First-principles data

With rev-vdW-DF2, we obtain for bcc W a shortest W-W distance of 2.747 Å.